Calculated properties

When Li2La2Ge3 in Cmcm is calculated with r2SCAN meta-GGA, the density is 5.56 g/cm³, the energy above competing phases is -14 meV/atom, the cohesive energy is 4.05 eV/atom and the states at Fermi level is 0.16 per eV per atom.

We ran r²SCAN+rVV10 on BeGa$_2$Te$_2$ in P3m1 and found that its density is 5.23 g/cm³, its energy above competing phases is 216 meV/atom, its cohesive energy is 3.13 eV/atom and its states at Fermi level is 0.10 per eV per atom.

We ran r2SCAN meta-GGA on germanium(IV) nitride in Fddd and found that its volume is 14.3 Å³/atom.

We ran r²SCAN+rVV10 on RbBaBi$_6$ in Fm-3m and found that its energy of formation is -0.33 eV/atom.